{"compound": "CuS2Y (1 0 0) surface", "space_group": "Pnma, #62", "system": "6.6 Å thick film", "method": "SOGGA", "electron affinity (EA) [eV]": 3.32}
{"compound": "Al2CuNi2 (11-20) surface", "space_group": "R3m, #160", "system": "9.3 Å thick film", "method": "HSE06", "density of states within about 0.2 eV of the Fermi energy [states/eV per atom]": 0.344}
{"compound": "ReS6TaW", "space_group": "Cm, #8", "system": "two-dimensional crystal, 3L", "method": "HSE12s+SOC", "calculated energy band gap [eV]": 1.11}
{"compound": "CdCl6Sn (11-20) surface", "space_group": "R-3, #148", "system": "9.4 Å thick film", "method": "HSE12", "calculated E_g (direct) [eV]": 2.925}
{"compound": "CuGaPt2", "space_group": "I4/mmm, #139", "method": "r2SCAN+SOC", "density of states within about 0.2 eV of the Fermi energy [states/eV per atom]": 0.248, "mean Fermi speed [10⁵ m/s]": 9.473}
{"compound": "Rb2MgMnF6", "space_group": "P4/mmm", "method": "PBEsol", "remark": "not the ground state", "C44 [GPa]": 36.79, "largest atomic spin magnetic moment [Bohr magnetons]": 4.553, "Poisson's ratio (Hill)": 0.277, "isotropic aggregate V_P [km/s]": 5.346, "aggregate shear-wave velocity V_S [km/s]": 2.969, "Debye temperature from elastic constants [K]": 406.9}
{"compound": "Mg2Pb2S3Se", "space_group": "Pm", "system": "Sb substituting for S (site 3 of 3), 1 in 12", "method": "HSE06", "remark": "doubtful: it includes the strain energy of another functional's geometry", "ΔE_sub [eV]": 2.98}
{"compound": "CoSn4", "space_group": "P4/nbm", "method": "r2SCAN+rVV10", "density of states within about 0.2 eV of the Fermi energy [states/eV per atom]": 0.396}